Computed values

Compound; Space group; Case; Method; Result
beta-Mn-type Mo₃Al₂C; -; -; OFR2; density of electronic states g(E) within roughly 0.4 eV on either side of the Fermi level 0.669 states/eV per atom
Hf6NiTe2; P31m; Se substituting for Te, 1 in 6; r2SCAN meta-GGA; density of electronic states g(E) within roughly 0.4 eV on either side of the Fermi level 0.570 states/eV per atom
VZn₃Ga₃; R-3m; -; HISS; density of electronic states g(E) within roughly 0.4 eV on either side of the Fermi level 0.218 states/eV per atom
Sc₂Mn₂CSi₂; I4/mmm; scandium-site niobium, 1 of 10 replaced; DFT (PBEsol); "density of electronic states g(E) within roughly 0.4 eV on either side of the Fermi level 0.767 states/eV per atom; spin polarization ratio near the Fermi energy -4.27 %; net μ_spin per cell 5.724 μ_B; maximum local spin moment 0.607 μ_B"
Mg₄ScSe₅; I4/mmm; magnesium-site cadmium (site 2 of 2), 1 of 20 replaced; r²SCAN+SOC; density of electronic states g(E) within roughly 0.4 eV on either side of the Fermi level 0.234 states/eV per atom
Zr₂Ti₂Se₅Te₃; P1; -; rVV10; density of electronic states g(E) within roughly 0.4 eV on either side of the Fermi level 0.409 states/eV per atom
Hf₃ZrTiSe₉Cl; -; two-dimensional structure, closely spaced impurity pair; r2SCAN meta-GGA; density of electronic states g(E) within roughly 0.4 eV on either side of the Fermi level 0.360 states/eV per atom
WMo₂Al; Fm-3m; neutral aluminum-on-molybdenum antisite defect, 32 atoms per supercell; r2SCAN meta-GGA; density of electronic states g(E) within roughly 0.4 eV on either side of the Fermi level 0.803 states/eV per atom